DFT results

r2SCAN with spin–orbit coupling gives p-type conduction in tetragonal SnAlAgSe4 [No. 82] a thermopower S with 1e+18 carriers/cm³ at 900 K of 787 μV/K, a thermopower S with 1e+19 carriers/cm³ at 900 K of 589 μV/K, a thermopower S with 1e+20 carriers/cm³ at 900 K of 394 μV/K and a thermopower S with 1e+21 carriers/cm³ at 900 K of 209 μV/K.